Calculated properties

N adlayer on the mixed Co/Si-terminated CoSi(100) surface, 1.17 nm² surface supercell
functional: rev-vdW-DF2
remark: the surface itself rearranges; at best metastable in rev-vdW-DF2; may be far too high, as forms that rebuild the surface were set aside
work function at a coverage of 11.1 per nm²: 5.53 eV
average net Bader charge on each adsorbate at 11.1 nm^-2: -1.86 e
work function at a coverage of 12.8 per nm²: 5.48 eV
average net Bader charge on each adsorbate at 12.8 nm^-2: -1.83 e

free-standing graphene with a divacancy whose 4 rim atoms are replaced by N, 70-atom supercell of the sheet
functional: r2SCAN+rVV10
work function: 4.51 eV

IrAl (Pm-3m, cubic), isolated [100] nanowire with a diameter of 0.59 nm, made, 6 atoms per unit cell, composition Al3Ir3
functional: PBEsol on rescaled r2SCAN geometries
remark: this method missed its lab check on elements' work functions
work function: 4.51 eV

Al(CH3) overlayer on θ-CuAl2(001) with Al termination, 1.46 nm² surface supercell
functional: rev-vdW-DF2
work function at a coverage of 0.7 per nm²: 4.12 eV
average net Bader charge on each adsorbate at 0.7 nm^-2: 0.37 e
work function at a coverage of 9.6 per nm²: 4.29 eV

pseudomorphic Co/Ru(0001), 2 ML coverage
functional: r2SCAN+rVV10
work function: 4.46 eV
min. distance, first deposited layer to substrate ruthenium atoms: 2.59 Å
average Bader charge of the first-layer atoms: 0.10 e
unsigned Hirshfeld spin moment per atom in the outermost layer: 1.96 μB
d-band center (εd) of the topmost layer relative to EF: -1.75 eV

Pt (Fm-3m, cubic), substrate-free layer, 0.23 nm thick, parallel to the (111) plane, thickness of 1 atomic plane
functional: DFT-PBEsol
remark: this method missed its lab check on elements' work functions
work function: 6.79 eV

atomic I adlayer on Al-terminated Al3Ti(110), 1.4 nm² surface supercell
functional: rev-vdW-DF2
work function at a coverage of 3.6 per nm²: 4.67 eV
average net Bader charge on each adsorbate at 3.6 nm^-2: -0.68 e
work function at a coverage of 4.3 per nm²: 4.69 eV
average net Bader charge on each adsorbate at 4.3 nm^-2: -0.68 e
work function at a coverage of 5.0 per nm²: 4.78 eV
average net Bader charge on each adsorbate at 5.0 nm^-2: -0.67 e

bare Mo(110), full inhibitor layer of N,N-dimethylaniline (bound by PhNMe2 → C8H10N* + ½ H2), 1.54 nm² cell, 2.0 molecules per nm²
functional: r2SCAN+rVV10
work function: 2.70 eV

adlayer of IrCp on Ir(111), 1.61 nm² surface supercell
functional: rev-vdW-DF2
work function at a coverage of 0.6 per nm²: 4.81 eV
average net Bader charge on each adsorbate at 0.6 nm^-2: 0.32 e
work function at a coverage of 1.2 per nm²: 4.30 eV
average net Bader charge on each adsorbate at 1.2 nm^-2: 0.24 e
work function at a coverage of 1.9 per nm²: 4.01 eV
average net Bader charge on each adsorbate at 1.9 nm^-2: 0.19 e

adlayer of atomic Ru on Ru/Si-terminated CsCl-type RuSi(110), 0.97 nm² surface supercell
functional: rev-vdW-DF2
remark: the surface itself rearranges; lies above a mixture of thinner and denser layers in rev-vdW-DF2; the program warned about an electronic state
work function at a coverage of 10.3 per nm²: 5.09 eV
average net Bader charge on each adsorbate at 10.3 nm^-2: -0.21 e

atomic F adlayer on Si-terminated Mo3Si(110), 1.35 nm² surface supercell
functional: rev-vdW-DF2
remark: the surface itself rearranges; may be far too high, as forms that rebuild the surface were set aside
work function at a coverage of 17.7 per nm²: 6.38 eV
average net Bader charge on each adsorbate at 17.7 nm^-2: -0.82 e
work function at a coverage of 19.2 per nm²: 6.43 eV
average net Bader charge on each adsorbate at 19.2 nm^-2: -0.82 e

RhAl (Pm-3m), free-standing 1.05 nm thick (110) film, 5 atomic layers, with 8 Cl atoms/nm² adsorbed in an ordered layer on the top face
functional: DFT-r2SCAN
remark: this method missed its lab check on elements' work functions
mean work function φ (upper and lower surfaces): 5.05 eV

clean TiN(100), inhibitor layer of bis(dimethylamino)dimethylsilane (bound by SiMe2(NMe2)2 → SiC4H12N* + C2H6N*), 1.78 nm² supercell, coverage of 0.6 molecules/nm²
functional: r2SCAN+rVV10
work function: 2.55 eV

atomic C overlayer on the Si-terminated (112) plane of WSi2 with tetragonal crystal structure, 1.24 nm² surface supercell
functional: rev-vdW-DF2
work function at a coverage of 0.8 per nm²: 4.68 eV
average net Bader charge on each adsorbate at 0.8 nm^-2: -1.98 e

pseudomorphic Au/Ta(100), 2 ML coverage
functional: r2SCAN+rVV10
work function: 4.33 eV
min. distance, first deposited layer to substrate tantalum atoms: 2.81 Å
average Bader charge of the first-layer atoms: -0.64 e
unsigned Hirshfeld spin moment per atom in the outermost layer: 0.00 μB
d-band center (εd) of the topmost layer relative to EF: -3.89 eV

C6H6 adlayer on Si-terminated C54-TiSi2(111), 1.82 nm² surface supercell
functional: rev-vdW-DF2
work function at a coverage of 2.2 per nm²: 4.34 eV
average net Bader charge on each adsorbate at 2.2 nm^-2: -0.02 e
work function at a coverage of 3.3 per nm²: 4.25 eV
average net Bader charge on each adsorbate at 3.3 nm^-2: -0.23 e

adlayer of atomic Si on Si-terminated TiSi(210) (axes b < c < a), 0.97 nm² surface supercell
functional: rev-vdW-DF2
remark: lies above a mixture of thinner and denser layers in rev-vdW-DF2
work function at a coverage of 4.1 per nm²: 5.00 eV
average net Bader charge on each adsorbate at 4.1 nm^-2: -0.26 e
work function at a coverage of 6.2 per nm²: 4.82 eV
average net Bader charge on each adsorbate at 6.2 nm^-2: -0.22 e
work function at a coverage of 8.2 per nm²: 4.71 eV
average net Bader charge on each adsorbate at 8.2 nm^-2: -0.18 e

cod adlayer on Rh(111), 1.57 nm² cell, cod: 1,5-cyclooctadiene
functional: rev-vdW-DF2
work function at a coverage of 2.5 per nm²: 3.82 eV
average net Bader charge on each adsorbate at 2.5 nm^-2: -0.18 e
work function at a coverage of 3.2 per nm²: 4.31 eV
average net Bader charge on each adsorbate at 3.2 nm^-2: -0.17 e

pseudomorphic Co/Pd(100), 1-monolayer film
functional: r2SCAN+rVV10
remark: the slab's magnetism may be an artefact
work function: 4.29 eV
min. distance, first deposited layer to substrate palladium atoms: 2.56 Å
average Bader charge of the first-layer atoms: 0.28 e
unsigned Hirshfeld spin moment per atom in the outermost layer: 2.18 μB
d-band center (εd) of the topmost layer relative to EF: -1.62 eV

lone magnesium atom on a free-standing one-layer 1T-TiS2 membrane with two S vacancies, one in each face and as near each other as possible, adatom at its adsorption site, supercell with 46 sheet atoms
functional: r2SCAN+rVV10
φ on the metal-atom side: 4.55 eV

NbAs (I41md, tetragonal), substrate-free layer, 0.68 nm thick, parallel to the (112) plane, 6 atomic planes, top and bottom surfaces differ, upper one terminated by Nb
functional: PBEsol on rescaled r2SCAN geometries
remark: this method missed its lab check on elements' work functions
mean work function φ (upper and lower surfaces): 4.22 eV

Os (P63/mmc, hexagonal), isolated [2-1-10] nanowire with a diameter of 1.23 nm, made, 23 atoms per unit cell
functional: RPBE on rescaled r2SCAN geometries
remark: this method missed its lab check on elements' work functions
work function: 4.87 eV

bare Al(111) following sulfur adsorption, 3.6 × 10¹⁴ cm⁻² S added, surface unit cell of 0.83 nm²
functional: RPBE//r2SCAN+rVV10
remark: r2SCAN+rVV10 missed its lab check on level shifts
work function: 4.41 eV
work function change upon surface modification: 0.39 eV

Cl/NiSi(010) (coverage 3.5 atoms nm⁻², clean starting surface, Pnma cell with b shortest), surface unit cell of 1.13 nm²
functional: rev-vdW-DF2//r2SCAN+rVV10
remark: the starting surface has a lower form
work function: 5.39 eV
work function change upon surface modification: 0.52 eV